Formula & Space group & System & Theory & Result \\
\hline
NaCdSb (sodium cadmium antimonide) & P6$_3$mc, no. 186 & temperature: 300 & PET-OMAD, anharmonic (SCPH) (on a structure that the potential relaxed and DFT didn't) & lowest static frequency in the superlattice at 300 K by SCPH in a learned potential 21 cm⁻¹; static frequency of the softest mode that doubles the cell at 300 K by SCPH in a learned potential 31 cm⁻¹; anharmonicity σ at 300 K by SCPH in a learned potential 0.28; vibrational free energy at 300 K by SCPH in a learned potential -54.6 meV per atom; temperature from which it is stable by SCPH in a learned potential 0.0 K \\
Li$_2$CuN (lithium copper nitride) & P-3m1, no. 164 & temperature: 300 & PET-OMAD, anharmonic (SCPH), on a structure that the potential relaxed and DFT didn't & lowest static frequency in the superlattice at 300 K by SCPH in a learned potential -32 cm⁻¹; static frequency of the softest mode that doubles the cell at 300 K by SCPH in a learned potential -32 cm⁻¹; anharmonicity σ at 300 K by SCPH in a learned potential 0.27; temperature from which it is stable by SCPH in a learned potential 670 K \\
NaCuSe (sodium copper selenide) & P4/nmm, no. 129 & temperature: 300 & PET-MAD, anharmonic (SCPH), on a structure that the potential relaxed and DFT didn't & lowest static frequency in the superlattice at 300 K by SCPH in a learned potential 31 cm⁻¹; static frequency of the softest mode that doubles the cell at 300 K by SCPH in a learned potential 31 cm⁻¹; anharmonicity σ at 300 K by SCPH in a learned potential 0.42; vibrational free energy at 300 K by SCPH in a learned potential -44.0 meV per atom; temperature from which it is stable by SCPH in a learned potential 0.0 K \\
CsSnVO$_4$ (cesium tin vanadium oxide) & P3m1, no. 156 & temperature: 300 & PET-OMAD, anharmonic (SCPH), on a structure that the potential relaxed and DFT didn't & lowest static frequency in the superlattice at 300 K by SCPH in a learned potential -6 cm⁻¹; static frequency of the softest mode that doubles the cell at 300 K by SCPH in a learned potential -6 cm⁻¹; static frequency of the lowest optical mode at Γ, if it's polar, at 300 K by SCPH in a learned potential 41 cm⁻¹; anharmonicity σ, with zero-point motion, at 300 K by SCPH in a learned potential 0.69; vibrational free energy at 300 K by SCPH in a learned potential -0.1 meV per atom; anharmonicity σ, without zero-point motion, at 300 K by SCPH in a learned potential 0.84 \\
Ag$_2$CaO$_4$ (silver calcium oxide) & I4$_1$/a, no. 88 & temperature: 300 & PET-MAD, anharmonic (SCPH), on a structure that the potential relaxed and DFT didn't & lowest static frequency in the superlattice at 300 K by SCPH in a learned potential 82 cm⁻¹; static frequency of the softest mode that doubles the cell at 300 K by SCPH in a learned potential 82 cm⁻¹; anharmonicity σ at 300 K by SCPH in a learned potential 0.19; vibrational free energy at 300 K by SCPH in a learned potential 33.8 meV per atom; temperature from which it is stable by SCPH in a learned potential 0.0 K \\
MgNi$_6$ZnN$_2$ (magnesium nickel zinc nitride) & Fm-3m, no. 225 & temperature: 300 & PET-OMAD, anharmonic (SCPH), on a structure that the potential relaxed and DFT didn't & lowest static frequency in the superlattice at 300 K by SCPH in a learned potential 56 cm⁻¹; static frequency of the softest mode that doubles the cell at 300 K by SCPH in a learned potential 86 cm⁻¹; anharmonicity σ at 300 K by SCPH in a learned potential 0.27; vibrational free energy at 300 K by SCPH in a learned potential 8.1 meV per atom; temperature from which it is stable by SCPH in a learned potential 0.0 K \\
CsRbNa2O4 & P-3m1 & temperature: 300 & PET-OMat, anharmonic (SCPH) (on a structure that the potential relaxed and DFT didn't) & lowest static frequency in the superlattice at 300 K by SCPH in a learned potential 29 cm⁻¹; static frequency of the softest mode that doubles the cell at 300 K by SCPH in a learned potential 29 cm⁻¹; static frequency of the lowest optical mode at Γ, if it's polar, at 300 K by SCPH in a learned potential 46 cm⁻¹; anharmonicity σ at 300 K by SCPH in a learned potential 0.38; vibrational free energy at 300 K by SCPH in a learned potential -14.5 meV per atom; temperature from which it is stable by SCPH in a learned potential 0.0 K \\
CaAg$_2$CdCl$_6$ (calcium silver cadmium chloride) & R-3, no. 148 & temperature: 300 & PET-OMAD, anharmonic (SCPH) (on a structure that the potential relaxed and DFT didn't) & lowest static frequency in the superlattice at 300 K by SCPH in a learned potential 18 cm⁻¹; static frequency of the softest mode that doubles the cell at 300 K by SCPH in a learned potential 21 cm⁻¹; anharmonicity σ at 300 K by SCPH in a learned potential 0.44; vibrational free energy at 300 K by SCPH in a learned potential -51.7 meV per atom; temperature from which it is stable by SCPH in a learned potential 0.0 K \\